Computed values

Q: What does r2SCAN+rVV10 give for monoclinic C13H13NOS (Pc)?
A: The energy above hull is 157 meV/atom, the cohesive energy is 4.98 eV/atom and the density is 1.42 g/cm³.

Task: estimate the r2SCAN+rVV10 result for monoclinic Na2USnTe4 (sodium uranium tin telluride) (P2/m).
Answer: energy above hull 12 meV/atom, cohesive energy 3.62 eV/atom and density 5.91 g/cm³